{"compound": "ordered Zr0.5Ti0.5Cl3", "space_group": "No. 162", "method": "LDA", "largest local magnetic moment (spin contribution) [Bohr magnetons]": 0.580}
{"compound": "NiPSSe2", "system": "freestanding sheet", "method": "PBE", "remark": "not the ground state", "largest local magnetic moment (spin contribution) [Bohr magnetons]": 1.161}